| Formula | Symmetry | System | Method | Remark | Result |
|---|---|---|---|---|---|
| orthorhombic Y3Cu4Si4 | Immm | r2SCAN-optimized geometry with lattice parameters a < b < c | r²SCAN+SOC + Boltzmann transport with a constant mean free path | the same calculation in r2SCAN missed its lab check; so anisotropic that a polycrystal's value can lie far from the mean | apparent carrier conc. n_Hall at 295 K (from magnitude of avg. RH) 0.775 ×10²² cm⁻³; Hall mobility at 295 K normalized to a 1 nm mean free path 2.67 cm²/(V s) |
| H_i in low-density a-InGaZnO4 (ρ = 5.24 g/cm³) | - | model 4 (168 atoms/cell), Fermi level at EC, reservoir ½H2 | HISS | a learned potential made the glass; not checked against measurements | ΔEf of the most stable configuration among the sites, q = +1 -0.68 eV; formation energy of the charge -1 defect at its most stable site, with only hydrides counted in the -1 state 0.06 eV; energy of formation at the most favourable site as a hydroxyl group with two neighbouring trapped electrons (charge -1) -0.62 eV |
| reaction SiF3N(CH3)2(a) → SiF2N(CH3)2(a) + F(a) on IrSi(011), Si termination, b < a < c axis convention | - | - | r²SCAN+rVV10//rev-vdW-DF2 | not checked against measurements | ΔE_rxn (species adsorbed separately) -1.78 eV |
| orthorhombic Si2CN4 | Aea2 | point defect Al_C | DD-RSH-CAM | this method missed its lab check | max. stable charge state q 3 e; lowest stable charge state -1 e |
| otherwise H-covered Si(001)-2×1 | - | band of the Si-Cl stretch of Cl bonded to Si (mixed with the motion of the slab's own bonds; one mode per cell) at the reacting site before the step Cl* + H* → HCl(g) (with one atom from each of two neighbouring top atoms that aren't dimerised (SiH-Cl and GeH-H); each site atom also has an outer H), 2.4 nm² cell | GGA-PBEsol | - | harmonic wavenumber 521 1/cm |
| reaction MoH2Cp2* → MoH2(Cp)* + (Cp)* on Mo(110) precovered with 6.8 O per nm² | - | simulation cell of 1.75 nm² in the surface plane | RPBE//rev-vdW-DF2 | the clean surface was searched harder than the layer; the clean surface's value is doubtful | TS energy shift, covered minus clean surface, gas-referenced 1.66 eV |
| the reactant complex of the gas-phase addition RuOF4 + NH3 → Ru(NH2)(OH)F4 | - | singlet | PBE0-D3(BJ)//ωB97X-D3(BJ) | not checked against measurements | relative enthalpy at 298 K (vs. separated reactants) -88.7 kJ/mol |
| a free-standing (001) film of 4 cation layers cut from monoclinic (P21/c) HfO2 | - | with 2 H2O taken up on each face per 26 Å² cell | r²SCAN+rVV10 | not checked against measurements | average bond length of surface OH bridging 2 metal atoms 2.17 Å; average Bader charge per surface OH group with 2 cation neighbors -0.70 e; mean d(M–H2O) for surface H2O bonded to 1 cation 2.33 Å; average Bader charge per surface H2O with 1 cation neighbor 0.02 e |
| t-phase Hf0.5Zr0.5O2 (space group P42/nmc) with 6.25 cation% Ti | - | in-plane cell vectors of the polar phase's (001) plane scaled by -2% biaxial strain, own orientation of lowest energy, one special quasi-random Hf15Zr15Ti2O64 cell | HSE06 on r²SCAN+rVV10 geometries | not checked against measurements | E_HOMO − E_HOMO(polar Pca2_1 film), anion-aligned -0.11 eV; conduction-band-minimum shift from the polar Pca21 film's value, anion-aligned 0.27 eV |
| ruthenium substituted for silicon at the (112)[1-10] symmetrical tilt grain boundary in C11b-structured MoSi2 | - | substitutional at the most compressed Si site, one solute per 0.82 nm² | r²SCAN | not checked against measurements | segregation energy from substitutional solution in the MoSi2 bulk (negative when the solute is bound) -0.38 eV |
| gaseous BBr3(C2H4) | - | - | PBE0-D3(BJ) | - | molecular dipole moment 0.28 D; HOMO level -7.97 eV; calculated energy difference between the LUMO and the HOMO 6.01 eV; ZPVE 152.0 kJ/mol; standard entropy S° at 298 K 437 J/(mol K); strongest IR band position (harmonic) 832 1/cm |
| C substituting for Si at the coincidence interface of tetragonal MoSi2(110) with β-Si3N4(0001) | - | one solute atom per 0.53 nm², matched at 3:1 surface cells, rotated by 29.9°, Si3N4 strained by 3.1% and 2.8% | RPBE | the same calculation in r2SCAN missed its lab check; an idealized interface, with no sites tried inside the Si3N4; the fracture surfaces are metastable | change in Griffith work of interfacial separation per solute atom (Rice-Wang, negative if embrittling), solute on the MoSi2 fracture surface 0.71 eV |
| bare W(110) | - | C atom (in C2H6N; bonded to 3 H and N; one of 4 alike) of reacted Sn(NMe2)4 (split into C4H12N2Sn (on W) and 2 × C2H6N (on W)), coverage 0.88 per nm² | RPBE ΔSCF on r²SCAN+rVV10 geometries | not checked against measurements; other products may be lower | C 1s core-level shift (CLS) from C bonded to 3 H and one N in the isolated Sn(NMe2)4 molecule, aligned to the vacuum level by adding the adsorbate-free slab's work function -0.84 eV |
| Cu2O(100) with a bridging OH density of 5.6 nm⁻², as a model of the native oxide on Cu | - | H2 adsorbed, lateral cell area: 1.43 nm² | HSE06-D3(BJ)//r²SCAN+rVV10 | not checked against measurements | energy of molecular adsorption, with negative values meaning bound -0.10 eV |
| AlN with dual cation substitution by Mg (25%) and Ti (25%) in the layered-hexagonal (h-BN-type) phase, layers held planar | - | fully relaxed Al24Mg12Ti12N48 supercell, one special quasi-random structure | DFT-LDA | not checked against measurements | relative energy (wurtzite phase = 0) -27.1 meV per formula unit |
| gaseous TaCl5(SMe2)⁺ | - | doublet, in loosely held pieces, cation of: pentachloro(dimethyl sulfide)tantalum | ωB97X-D3(BJ) | DFT may falsely share the charge between the ion's pieces | Ta partial atomic charge (Hirshfeld) 0.63 e; lowest Hirshfeld (stockholder) charge at any one chlorine centre -0.13 e; most positive stockholder (Hirshfeld) charge of any Cl atom -0.03 e; Hirshfeld spin population on the Ta atom 0.01; lowest Hirshfeld spin population on a single Cl atom 0.00; highest Hirshfeld atomic spin density on any Cl atom 0.20 |